hydroxylated α-cristobalite SiO$_2$(101) (single silanols, 4.9 OH/nm²), C atom (in C12H14O3Y; bonded to H, 2 C and Y; one of 6 alike) of the adsorbed product of the step O-Y(MeCp)2* + O3 → O-Y(MeCp)(MeCpO3)* (earlier: Y(MeCp)3 binds at O-H and loses MeCp as MeCpH), surface coverage 0.61 nm⁻² | PBEsol ΔSCF on r²SCAN+rVV10 geometries (remark: its lab check passed, but had no case like this; the product may have lower forms) | C 1s binding energy (referenced to the vacuum level of the adsorbate-free surface, calibrated to one measured line): 289.21 eV
β-Si$_3$N$_4$(0001) with 6.0 F and 6.0 NH per nm², C atom (bonded to 3 H and Al; one of 2 alike) of intact adsorbed AlMe2(OiPr), surface coverage 0.67 nm⁻² | HSE06 ΔSCF on r²SCAN+rVV10 geometries (remark: its lab check passed, but had no case like this; at best metastable, as a reacted form is lower) | C 1s binding energy (referenced to the vacuum level of the adsorbate-free surface, calibrated to one measured line): 288.42 eV
bare, unpassivated (0001) surface of the α polymorph of Al$_2$O$_3$, C atom (bonded to 2 H, N and C; 2.9 Å above the adsorbate-free surface's top heavy atom; one of 4 alike) of intact adsorbed Ta(NtBu)(NEt2)3, surface coverage 0.73 nm⁻² | PBEsol ΔSCF on r²SCAN+rVV10 geometries (remark: its lab check passed, but had no case like this; partly dissociated, with a bond stretched by over 18%) | C 1s binding energy (referenced to the vacuum level of the adsorbate-free surface, calibrated to one measured line): 290.34 eV
hydroxylated m-HfO$_2$($\bar{1}$11) with 2.3 terminal OH, 2.3 bridging OH and 2.3 H$_2$O per nm², C atom (bonded to H, O and 2 C) of intact adsorbed iPrOH, surface coverage 0.76 nm⁻² | r²SCAN ΔSCF on r²SCAN+rVV10 geometries (remark: its lab check passed, but had no case like this) | C 1s binding energy (referenced to the vacuum level of the adsorbate-free surface, calibrated to one measured line): 291.88 eV
Mo(110), with half a layer of O in threefold hollows (2×1), C atom (in C3H8N; bonded to 3 H and C) of reacted Zr(NEtMe)4 (split into C9H24N3Zr (on Mo and O) and C3H8N (on Mo)), coverage 0.55 per nm² | RPBE ΔSCF on r²SCAN+rVV10 geometries (remark: its lab check passed, but had no case like this; other products may be lower) | C 1s core-level binding energy relative to E$_F$ (calibrated against one experimental peak): 284.76 eV
hydroxylated wurtzite ZnO(0001), with 5.6 bridging OH per nm², C atom (in C5H14NOSn; bonded to 3 H and C; one of 2 alike) of the adsorbed product of the step O-Sn(iPr)(NMe2)2* + H2O → O-Sn(iPr)(NMe2)(OH)* + HNMe2 (earlier: Sn(iPr)(NMe2)3 binds at O-H and loses NMe2 as HNMe2), coverage 0.92 per nm² | PBEsol ΔSCF on r²SCAN+rVV10 geometries (remark: its lab check passed, but had no case like this; the slab has an unscreened polarization field; the slab's own field lowers the top's lines by roughly 0.2 eV against the substrate's; the product may have lower forms) | C 1s binding energy (referenced to the vacuum level of the adsorbate-free surface, calibrated to one measured line): 288.28 eV
bare, unpassivated (101) surface of the anatase polymorph of TiO$_2$, C atom (in C9H21O3Ti; bonded to H, O and 2 C; C-O 1.41 Å, C-C 1.52 Å) of the adsorbed product of the step Ti(OiPr)4 → Ti(OiPr)3* + OiPr*, surface coverage 0.86 nm⁻² | r²SCAN ΔSCF on r²SCAN+rVV10 geometries (remark: its lab check passed, but had no case like this; the product may have lower forms) | C 1s binding energy (referenced to the vacuum level of the adsorbate-free surface, calibrated to one measured line): 292.53 eV
hydroxylated m-ZrO$_2$(001) slab with 7.5 bridge-bonded OH per nm² of surface, C atom (in C9H24N3Zr; bonded to 2 H, N and C; one of 3 alike) of the adsorbed product of the step O-H* + Zr(NEtMe)4 → O-Zr(NEtMe)3* + HNEtMe, surface coverage 0.93 nm⁻² | PBEsol ΔSCF on r²SCAN+rVV10 geometries (remark: its lab check passed, but had no case like this; the product may have lower forms) | C 1s binding energy (referenced to the vacuum level of the adsorbate-free surface, calibrated to one measured line): 290.42 eV